Calculated properties

Within r²SCAN+rVV10, tBuNH2 adsorbed on Ir(111), with a quarter layer of O in fcc hollows (2×2) (intact molecule, surface coverage 0.98 nm^-2) is found to have a shortest bond length between an N atom of the adsorbate and an Ir atom of the surface of 2.18 Å, a minimum H-bond length, adsorbate N-H···O (H···acceptor distance) of 2.22 Å and a largest change in d(C–N) from the free to the adsorbed molecule of 0.040 Å.